DFT results

[vdW-DF3-opt2] Ag2CdSiTe4 (space group I-42m): calculated minimum direct energy gap = 0.159 eV